First-principles data

rev-vdW-DF2 predicts that CaThI2Br4 in C2 has a calculated band gap of 3.15 eV.
vdW-DF-cx predicts that ZrIBr2 in Ama2 has a formation energy of -1.80 eV per atom.